formula, symmetry, method, remark, total magnetic moment per atom [μB per atom]
ZnV7, R-3m, r2SCAN, the magnetic order is undecided, 0.06
Al2PdLi, Fm-3m, PBEsol, -, 0.00
Chevrel-phase Mo6PrS8, -, r2SCAN, 4f moments left out, 0.00
Sn3Ag7, C2/m, r2SCAN+rVV10, -, 0.00
NiLiO2, C2/m, r2SCAN, the magnetic order is undecided, 0.25
Ba3Al2O6, I4/mmm, r2SCAN, -, 0.00
TaRu16Bi7O48, P-31m, r2SCAN, -, 0.00
Ga16Ge8OS7, I-4, r2SCANh, -, 0.00
NiTlS, P21/c, r2SCAN+rVV10, -, 0.00
V24Al7BO72, P-1, r2SCAN, -, 0.00
Ta9Co2S6, P-62m, r2SCAN, -, 0.00
Y4TeSe3, P63/mmc, r2SCAN, -, 0.00